Calculated properties

[DFT (PBEsol)] hexagonal SnInAu [P6_3mc, #186]: compression modulus = 67 GPa